Formula; Symmetry; System; Functional; Density of states N(E) averaged over approximately E_F ± 0.2 eV [states/eV per atom]
(110) Hf2RhRu surface; P4/mmm, tetragonal; 4.5 Å film; DFT (r2SCAN); 0.654
YScAuAg; F-43m; (110) surface, 7.4 Å film; DFT-PBEsol; 0.993